Simulation summary

compound  case  theory  remark  result
homogeneous gas-phase protolytic reaction between Sn(CH₃)₄ and HCl producing Sn(CH₃)₃Cl and CH₄  -  transition-state theory with Eckart tunneling on CCSD(T)//ωB97X-D3(BJ)  the same calculation in ωB97M-V missed its lab check on rates; its basis overbinds saddles with such heavy atoms, so the barrier is probably too low  log10 of the rate constant in cm³ molecule⁻¹ s⁻¹ (100 °C, high-pressure limit) -25.9; log10 of the rate constant in cm³ molecule⁻¹ s⁻¹ (200 °C, high-pressure limit) -23.1; log10 of the rate constant in cm³ molecule⁻¹ s⁻¹ (300 °C, high-pressure limit) -21.3; log10 of the rate constant in cm³ molecule⁻¹ s⁻¹ (400 °C, high-pressure limit) -19.9
gas-phase protolysis SiH(N(CH3)2)3 + HI → SiI(N(CH3)2)3 + H2  -  transition-state theory with Eckart tunneling on r2SCAN-D4//ωB97X-D3(BJ)  the same calculation in ωB97M-V missed its lab check on rates; a far lower saddle may exist  log10 of the rate constant in cm³ molecule⁻¹ s⁻¹ (100 °C, high-pressure limit) -26.8; log10 of the rate constant in cm³ molecule⁻¹ s⁻¹ (200 °C, high-pressure limit) -24.1; log10 of the rate constant in cm³ molecule⁻¹ s⁻¹ (300 °C, high-pressure limit) -22.3; log10 of the rate constant in cm³ molecule⁻¹ s⁻¹ (400 °C, high-pressure limit) -21.0
the gas-phase ligand exchange MoOF4 + Al(C2H5)3 → MoO(C2H5)F3 + Al(C2H5)2F  -  transition-state theory with Eckart tunneling on r2SCAN-D4//ωB97X-D3(BJ)  not checked against measurements; overstated, as the saddle lies below the reactants  log10 of the rate constant in cm³ molecule⁻¹ s⁻¹ (100 °C, high-pressure limit) -9.6; log10 of the rate constant in cm³ molecule⁻¹ s⁻¹ (200 °C, high-pressure limit) -9.8; log10 of the rate constant in cm³ molecule⁻¹ s⁻¹ (300 °C, high-pressure limit) -10.4; log10 of the rate constant in cm³ molecule⁻¹ s⁻¹ (400 °C, high-pressure limit) -11.0
gas-phase reaction WCl5 + SiH3OH → W(OSiH3)Cl4 + HCl  second reactant: a molecular model of a lone silanol, in its smallest model; surface modeled: silica  transition-state theory with Eckart tunneling on PBE0-D3(BJ)//ωB97X-D3(BJ)  not checked against measurements; strong spin-orbit coupling is left out  log10 of the rate constant in cm³ molecule⁻¹ s⁻¹ (100 °C, high-pressure limit) -14.0; log10 of the rate constant in cm³ molecule⁻¹ s⁻¹ (200 °C, high-pressure limit) -14.1; log10 of the rate constant in cm³ molecule⁻¹ s⁻¹ (300 °C, high-pressure limit) -14.1; log10 of the rate constant in cm³ molecule⁻¹ s⁻¹ (400 °C, high-pressure limit) -14.1
gas-phase ligand exchange between SiHI₂CH₂CH₃ and Zn(C₂H₅)₂ to form SiI₂(CH₂CH₃)₂ and ZnH(C₂H₅)  -  transition-state theory with Eckart tunneling on PW6B95-D3(BJ)//ωB97X-D3(BJ)  not checked against measurements  log10 of the rate constant in cm³ molecule⁻¹ s⁻¹ (100 °C, high-pressure limit) -30.3; log10 of the rate constant in cm³ molecule⁻¹ s⁻¹ (200 °C, high-pressure limit) -27.4; log10 of the rate constant in cm³ molecule⁻¹ s⁻¹ (300 °C, high-pressure limit) -25.5; log10 of the rate constant in cm³ molecule⁻¹ s⁻¹ (400 °C, high-pressure limit) -24.1
the gas-phase protolysis InCl3 + CH3SH → In(CH3S)Cl2 + HCl  -  transition-state theory with Eckart tunneling on PBE0-D3(BJ)//ωB97X-D3(BJ)  the same calculation in ωB97M-V missed its lab check on rates  log10 of the rate constant in cm³ molecule⁻¹ s⁻¹ (100 °C, high-pressure limit) -12.2; log10 of the rate constant in cm³ molecule⁻¹ s⁻¹ (200 °C, high-pressure limit) -12.4; log10 of the rate constant in cm³ molecule⁻¹ s⁻¹ (300 °C, high-pressure limit) -12.6; log10 of the rate constant in cm³ molecule⁻¹ s⁻¹ (400 °C, high-pressure limit) -12.8
gas-phase reaction Mo(cyclo[CH2CHCHCHCHCHCH])(CO)2 + Si(OH)(CH3)(OSiH3)2 → MoH(cyclo[CH2CHCHCHCHCHCH])(OSi(CH3)(OSiH3)2)(CO)2  second reactant: a molecular model of a silanol beside a methyl; surface modeled: a low-k organosilicate  transition-state theory with Eckart tunneling on ωB97M-V//ωB97X-D3(BJ)  not checked against measurements  log10 of the rate constant in cm³ molecule⁻¹ s⁻¹ (100 °C, high-pressure limit) -16.7; log10 of the rate constant in cm³ molecule⁻¹ s⁻¹ (200 °C, high-pressure limit) -16.8; log10 of the rate constant in cm³ molecule⁻¹ s⁻¹ (300 °C, high-pressure limit) -16.8; log10 of the rate constant in cm³ molecule⁻¹ s⁻¹ (400 °C, high-pressure limit) -16.8
homogeneous gas-phase protolytic reaction between SiH₂ClCH₃ and H₂ producing SiH₃Cl and CH₄  -  transition-state theory with Eckart tunneling on r2SCAN-D4//ωB97X-D3(BJ)  the same calculation in ωB97M-V missed its lab check on rates  log10 of the rate constant in cm³ molecule⁻¹ s⁻¹ (100 °C, high-pressure limit) -48.5; log10 of the rate constant in cm³ molecule⁻¹ s⁻¹ (200 °C, high-pressure limit) -40.9; log10 of the rate constant in cm³ molecule⁻¹ s⁻¹ (300 °C, high-pressure limit) -36.0; log10 of the rate constant in cm³ molecule⁻¹ s⁻¹ (400 °C, high-pressure limit) -32.5
the gas-phase oxidative addition Rh(Me-amd)(CO)2 + CH3OH → RhH(Me-amd)(CH3O)(CO)2  Me-amd: N,N'-dimethylacetamidinate  transition-state theory with Eckart tunneling on PW6B95-D3(BJ)//ωB97X-D3(BJ)  the same calculation in ωB97M-V missed its lab check on rates; may be far slower at low pressure  log10 of the rate constant in cm³ molecule⁻¹ s⁻¹ (100 °C, high-pressure limit) -39.9; log10 of the rate constant in cm³ molecule⁻¹ s⁻¹ (200 °C, high-pressure limit) -34.6; log10 of the rate constant in cm³ molecule⁻¹ s⁻¹ (300 °C, high-pressure limit) -31.1; log10 of the rate constant in cm³ molecule⁻¹ s⁻¹ (400 °C, high-pressure limit) -28.6
gas-phase protolysis Rh(cod)Cp + HBr → Rh(cod)Br + CpH  cod: 1,5-cyclooctadiene  transition-state theory with Eckart tunneling on ωB97M-V//ωB97X-D3(BJ)  this method missed its lab check on rates  log10 of the rate constant in cm³ molecule⁻¹ s⁻¹ (100 °C, high-pressure limit) -22.9; log10 of the rate constant in cm³ molecule⁻¹ s⁻¹ (200 °C, high-pressure limit) -21.0; log10 of the rate constant in cm³ molecule⁻¹ s⁻¹ (300 °C, high-pressure limit) -19.8; log10 of the rate constant in cm³ molecule⁻¹ s⁻¹ (400 °C, high-pressure limit) -18.9
homogeneous gas-phase protolytic reaction between TiBr₂I₂ and HI producing TiBrI₃ and HBr  -  transition-state theory with Eckart tunneling on r2SCAN-D4//ωB97X-D3(BJ)  the same calculation in ωB97M-V missed its lab check on rates  log10 of the rate constant in cm³ molecule⁻¹ s⁻¹ (100 °C, high-pressure limit) -20.7; log10 of the rate constant in cm³ molecule⁻¹ s⁻¹ (200 °C, high-pressure limit) -19.1; log10 of the rate constant in cm³ molecule⁻¹ s⁻¹ (300 °C, high-pressure limit) -18.0; log10 of the rate constant in cm³ molecule⁻¹ s⁻¹ (400 °C, high-pressure limit) -17.2
gas-phase protolytic ligand exchange between IrCl₃ and HN(CH₃)₂ forming Ir(N(CH₃)₂)Cl₂ and HCl  -  transition-state theory with Eckart tunneling on ωB97M-V//ωB97X-D3(BJ)  this method missed its lab check on rates; needs a change of spin, so may be far slower; overstated, as the saddle lies below the reactants; the pair may be trapped as a complex; strong spin-orbit coupling is left out  log10 of the rate constant in cm³ molecule⁻¹ s⁻¹ (100 °C, triplet path, high-pressure limit) -11.1; log10 of the rate constant in cm³ molecule⁻¹ s⁻¹ (200 °C, triplet path, high-pressure limit) -11.8; log10 of the rate constant in cm³ molecule⁻¹ s⁻¹ (300 °C, triplet path, high-pressure limit) -12.2; log10 of the rate constant in cm³ molecule⁻¹ s⁻¹ (400 °C, triplet path, high-pressure limit) -12.5
gas-phase ligand exchange Ru(MeCp)2 + Al(CH3)3 → Ru(MeCp)(CH3) + Al(MeCp)(CH3)2  -  transition-state theory with Eckart tunneling on PW6B95-D3(BJ)//ωB97X-D3(BJ)  not checked against measurements; in ωB97M-V at 300 °C it's limited by the products' separation, so only an upper bound; one step's saddle wasn't found in DFT  log10 of the rate constant in cm³ molecule⁻¹ s⁻¹ (100 °C, high-pressure limit) -48.3; log10 of the rate constant in cm³ molecule⁻¹ s⁻¹ (200 °C, high-pressure limit) -39.6; log10 of the rate constant in cm³ molecule⁻¹ s⁻¹ (300 °C, high-pressure limit) -33.9; log10 of the rate constant in cm³ molecule⁻¹ s⁻¹ (400 °C, high-pressure limit) -29.8
the gas-phase insertion Sn(CH3)4 + GeH2 → Sn(GeH2CH3)(CH3)3  -  transition-state theory with Eckart tunneling on PW6B95-D3(BJ)//ωB97X-D3(BJ)  the same calculation in ωB97M-V missed its lab check on rates; may be far slower at low pressure  log10 of the rate constant in cm³ molecule⁻¹ s⁻¹ (100 °C, high-pressure limit) -14.5; log10 of the rate constant in cm³ molecule⁻¹ s⁻¹ (200 °C, high-pressure limit) -14.3; log10 of the rate constant in cm³ molecule⁻¹ s⁻¹ (300 °C, high-pressure limit) -14.2; log10 of the rate constant in cm³ molecule⁻¹ s⁻¹ (400 °C, high-pressure limit) -14.0
gas-phase oxidative addition WCp2 + PH3 → WH(PH2)Cp2  -  transition-state theory with Eckart tunneling on PW6B95-D3(BJ)//ωB97X-D3(BJ)  the same calculation in ωB97M-V missed its lab check on rates; needs a change of spin, so may be far slower; may be far slower at low pressure; a path in another spin may be far faster; strong spin-orbit coupling is left out  log10 of the rate constant in cm³ molecule⁻¹ s⁻¹ (100 °C, triplet path, high-pressure limit) -26.0; log10 of the rate constant in cm³ molecule⁻¹ s⁻¹ (200 °C, triplet path, high-pressure limit) -23.2; log10 of the rate constant in cm³ molecule⁻¹ s⁻¹ (300 °C, triplet path, high-pressure limit) -21.3; log10 of the rate constant in cm³ molecule⁻¹ s⁻¹ (400 °C, triplet path, high-pressure limit) -19.9
gas-phase protolysis Ti(N(CH3)2)2Cl2 + CH3OH → Ti(N(CH3)2)(CH3O)Cl2 + HN(CH3)2  -  transition-state theory with Eckart tunneling on ωB97M-V//ωB97X-D3(BJ)  this method missed its lab check on rates; overstated, as the saddle lies below the reactants  log10 of the rate constant in cm³ molecule⁻¹ s⁻¹ (100 °C, high-pressure limit) -15.2; log10 of the rate constant in cm³ molecule⁻¹ s⁻¹ (200 °C, high-pressure limit) -15.2; log10 of the rate constant in cm³ molecule⁻¹ s⁻¹ (300 °C, high-pressure limit) -15.1; log10 of the rate constant in cm³ molecule⁻¹ s⁻¹ (400 °C, high-pressure limit) -15.1